{"compound": "the gas-phase oxidative addition RhCl(CO)2 + H2O → RhH(OH)Cl(CO)2", "method": "ωB97X-D3(BJ)", "q(Rh) (Hirshfeld, product) [e]": 0.40}
{"compound": "gas-phase oxidative addition RhCp + H2O → RhHCp(OH)", "method": "ωB97X-D3(BJ)", "q(Rh) (Hirshfeld, product) [e]": 0.34}
{"compound": "the gas-phase oxidative addition RhCl(PF3)2 + SiH2Cl2 → Rh(SiH2Cl)Cl2(PF3)2", "method": "ωB97X-D3(BJ)", "remark": "a species has a lower, rearranged form", "q(Rh) (Hirshfeld, product) [e]": 0.15}
{"compound": "the gas-phase oxidative addition Rh(acac)(CO) + CH3CH2I → Rh(C2H5)(acac)I(CO)", "system": "acac: acetylacetonate", "method": "ωB97X-D3(BJ)", "q(Rh) (Hirshfeld, product) [e]": 0.40}
{"compound": "gas-phase oxidative addition of CH3OH to RhCl(CO)2 to form RhH(CH3O)Cl(CO)2", "method": "ωB97X-D3(BJ)", "q(Rh) (Hirshfeld, product) [e]": 0.40}
{"compound": "gas-phase oxidative addition of SiH4 to RhCl3 to form RhH(SiH3)Cl3", "method": "ωB97X-D3(BJ)", "remark": "a ground state's spin is unsure; a species has a lower, rearranged form; the bond is only partly broken in the product", "q(Rh) (Hirshfeld, product) [e]": 0.39}
{"compound": "gas-phase oxidative addition of HCl to RhCl3 to form RhHCl4", "method": "ωB97X-D3(BJ)", "remark": "a species has a lower, rearranged form", "q(Rh) (Hirshfeld, product) [e]": 0.41}
{"compound": "gas-phase oxidative addition Rh(C2H4)(acac) + SiH2Cl2 → Rh(SiH2Cl)(C2H4)(acac)Cl", "system": "acac: acetylacetonate", "method": "ωB97X-D3(BJ)", "remark": "the bond is only partly broken in the product", "q(Rh) (Hirshfeld, product) [e]": 0.35}